Simulation summary

Crystal; Symmetry; Functional; E_f [eV/atom]
tetragonal MgNaSb; P4/nmm; GGA-PBEsol; -0.51